First-principles data

[transition-state theory on PBEsol with r²SCAN+rVV10's prefactor] Re monomer at an A step, the kind with square microfacets, on Re(0001) (remark: the same calculation in r2SCAN+rVV10 missed its lab check on barriers): single-path rate of adatom descent at the step via the hopping mechanism at 25 °C = 9.6e-15 s⁻¹, single-path rate of adatom descent at the step via the hopping mechanism at 100 °C = 2.1e-09 s⁻¹, single-path rate of adatom descent at the step via the hopping mechanism at 250 °C = 0.0025 s⁻¹, single-path rate of adatom descent at the step via the hopping mechanism at 400 °C = 6.0 s⁻¹
[transition-state theory on r²SCAN+rVV10] a single Cu adatom at a B step (with a triangular microfacet), with Ag in every second site of its edge, of Cu(111) (remark: this method missed its lab check on barriers; the adatom is metastable, as it's lower once it enters or rearranges the surface; the added element's arrangement is assumed): single-path rate of adatom descent at the step via the hopping mechanism at 25 °C = 0.90 s⁻¹, single-path rate of adatom descent at the step via the hopping mechanism at 100 °C = 290 s⁻¹, single-path rate of adatom descent at the step via the hopping mechanism at 250 °C = 210000 s⁻¹, single-path rate of adatom descent at the step via the hopping mechanism at 400 °C = 8e+06 s⁻¹
[transition-state theory on r²SCAN+rVV10 with PBEsol's prefactor] isolated Cu adatom at the A-type step (square microfacet) of Ru(0001) (remark: this method missed its lab check on barriers; the slab's magnetism may be an artefact): single-path rate of adatom descent at the step via the hopping mechanism at 25 °C = 33000 s⁻¹, single-path rate of adatom descent at the step via the hopping mechanism at 100 °C = 1.2e+06 s⁻¹, single-path rate of adatom descent at the step via the hopping mechanism at 250 °C = 7e+07 s⁻¹, single-path rate of adatom descent at the step via the hopping mechanism at 400 °C = 6.8e+08 s⁻¹
[transition-state theory on RPBE with r²SCAN+rVV10's prefactor] one adsorbed Ir atom at a B-type step (triangular microfacet) of Ir(111) with an alternating Ir–Ag step edge (remark: the same calculation in r2SCAN+rVV10 missed its lab check on barriers; the adatom is metastable, as it's lower once it enters or rearranges the surface; the added element's arrangement is assumed): single-path rate of adatom descent at the step via the hopping mechanism at 25 °C = 2e-13 s⁻¹, single-path rate of adatom descent at the step via the hopping mechanism at 100 °C = 2.3e-08 s⁻¹, single-path rate of adatom descent at the step via the hopping mechanism at 250 °C = 0.013 s⁻¹, single-path rate of adatom descent at the step via the hopping mechanism at 400 °C = 21 s⁻¹
[transition-state theory on r²SCAN+rVV10 with PBEsol's prefactor] a single Co adatom at a B step (with a triangular microfacet) of Pt(111) (remark: this method missed its lab check on barriers; the slab's magnetism may be an artefact): single-path rate of adatom descent at the step via the hopping mechanism at 25 °C = 10000 s⁻¹, single-path rate of adatom descent at the step via the hopping mechanism at 100 °C = 520000 s⁻¹, single-path rate of adatom descent at the step via the hopping mechanism at 250 °C = 4.4e+07 s⁻¹, single-path rate of adatom descent at the step via the hopping mechanism at 400 °C = 5.3e+08 s⁻¹
[transition-state theory on RPBE] isolated Ru adatom at the B-type step (triangular microfacet) on Ni(111) (remark: the same calculation in r2SCAN+rVV10 missed its lab check on barriers; the adatom is metastable, as it's lower once it enters or rearranges the surface): single-path rate of adatom descent at the step via the hopping mechanism at 25 °C = 36 s⁻¹, single-path rate of adatom descent at the step via the hopping mechanism at 100 °C = 5000 s⁻¹, single-path rate of adatom descent at the step via the hopping mechanism at 250 °C = 1.4e+06 s⁻¹, single-path rate of adatom descent at the step via the hopping mechanism at 400 °C = 3.1e+07 s⁻¹
[transition-state theory on r²SCAN+rVV10 with PBEsol's prefactor] single Rh adatom at an A-type step on Rh(111) with 50% Ru in the edge row, at every other site (remark: this method missed its lab check on barriers; the slab's magnetism may be an artefact; the added element's arrangement is assumed): single-path rate of adatom descent at the step via the hopping mechanism at 25 °C = 1900 s⁻¹, single-path rate of adatom descent at the step via the hopping mechanism at 100 °C = 120000 s⁻¹, single-path rate of adatom descent at the step via the hopping mechanism at 250 °C = 1.5e+07 s⁻¹, single-path rate of adatom descent at the step via the hopping mechanism at 400 °C = 2.2e+08 s⁻¹
[transition-state theory on r²SCAN+rVV10] a single Cu adatom at a B step (with a triangular microfacet) of Al(111) (remark: this method missed its lab check on barriers): single-path rate of adatom descent at the step via the hopping mechanism at 25 °C = 640000 s⁻¹, single-path rate of adatom descent at the step via the hopping mechanism at 100 °C = 1.4e+07 s⁻¹, single-path rate of adatom descent at the step via the hopping mechanism at 250 °C = 4.6e+08 s⁻¹, single-path rate of adatom descent at the step via the hopping mechanism at 400 °C = 3.2e+09 s⁻¹
[transition-state theory on PBEsol with r²SCAN+rVV10's prefactor] single molybdenum adatom at a close-packed step of W(110) (remark: the same calculation in r2SCAN+rVV10 missed its lab check on barriers): single-path rate of adatom descent at the step via the hopping mechanism at 25 °C = 7.5e-22 s⁻¹, single-path rate of adatom descent at the step via the hopping mechanism at 100 °C = 4.1e-15 s⁻¹, single-path rate of adatom descent at the step via the hopping mechanism at 250 °C = 1.9e-07 s⁻¹, single-path rate of adatom descent at the step via the hopping mechanism at 400 °C = 0.0035 s⁻¹
[transition-state theory on RPBE with r²SCAN+rVV10's prefactor] single iridium adatom at a close-packed step of Mo(110) (remark: the same calculation in r2SCAN+rVV10 missed its lab check on barriers): single-path rate of adatom descent at the step via the hopping mechanism at 25 °C = 1.4e-05 s⁻¹, single-path rate of adatom descent at the step via the hopping mechanism at 100 °C = 0.036 s⁻¹, single-path rate of adatom descent at the step via the hopping mechanism at 250 °C = 280 s⁻¹, single-path rate of adatom descent at the step via the hopping mechanism at 400 °C = 41000 s⁻¹
[transition-state theory on r²SCAN+rVV10] a single Ag adatom at a close-packed step of Ag(100) (remark: this method missed its lab check on barriers): single-path rate of adatom descent at the step via the hopping mechanism at 25 °C = 2.0 s⁻¹, single-path rate of adatom descent at the step via the hopping mechanism at 100 °C = 540 s⁻¹, single-path rate of adatom descent at the step via the hopping mechanism at 250 °C = 320000 s⁻¹, single-path rate of adatom descent at the step via the hopping mechanism at 400 °C = 1.1e+07 s⁻¹
[transition-state theory on RPBE] isolated Cu adatom at the B-type step (triangular microfacet) on Co(0001) (remark: the same calculation in r2SCAN+rVV10 missed its lab check on barriers): single-path rate of adatom descent at the step via the hopping mechanism at 25 °C = 41000 s⁻¹, single-path rate of adatom descent at the step via the hopping mechanism at 100 °C = 1.4e+06 s⁻¹, single-path rate of adatom descent at the step via the hopping mechanism at 250 °C = 7.5e+07 s⁻¹, single-path rate of adatom descent at the step via the hopping mechanism at 400 °C = 6.9e+08 s⁻¹